DFT results

DFT-r2SCAN run on hexagonal Re (#194), substitutional Li impurity finished: Bader charge on Li = 0.82 e, local magnetic moment on Li = 0 μ_B, defect relaxation volume = -2.2 Å^3, shortest lithium-rhenium distance = 2.73 Å
DFT-r2SCAN run on monoclinic HfO2, Li–Mg defect pair (Li_i–Mg_Hf), charge -1, atom: Li with 5 O at 1.90 to 2.07 Å, 1 Mg at 2.30 Å and 1 Hf at 2.71 Å, part of the defect finished: ground-state Bader charge of Li = 0.84 e